First-principles data

[HSE12] Cu3AgHg2Sn2Te8 in C2 (remark: doubtful: it includes the strain energy of another functional's geometry): energy of mixing from Cu2HgSnTe4 and Ag2HgSnTe4 in the I-42m structure = 2.186 meV/atom
[DFT (PBEsol)] CuAgHgSnTe4 in C2, #5: energy of mixing from Cu2HgSnTe4 and Ag2HgSnTe4 in the I-42m structure = -2.442 meV/atom